NaAgCdSe2 [P3m1, trigonal], (11-20) slab, 4.3 Å slab | r2SCAN | EA 2.53 eV
GaAl2As3 [P3m1], (11-20) surface, 4.0 Å film | PBEsol+D3 | EA 3.58 eV
CsTl2NbTe4 [I-42m, tetragonal], (100) slab, 20.5 Å slab | HISS | EA 3.73 eV
NaAgIn2Te4 [I-42m, tetragonal], (100) slab, 9.6 Å slab | r2SCAN | EA 4.05 eV
BaMnF4 [Cmc21, orthorhombic], (010) slab, 22.6 Å slab | HSE06 (remark: not the ground state) | EA 1.31 eV
Cs2CaCl2I2 [I4/mmm], (100) surface, 5.4 Å film | PBEsol | EA 1.55 eV
AgC4N3 [Ima2, orthorhombic], freestanding sheet, 1-layer-thick film | HISS | EA 1.58 eV
Rb2Cu2ZrS4 [C2/m], (010) surface, 3.8 Å film | r²SCAN+rVV10 | EA 1.73 eV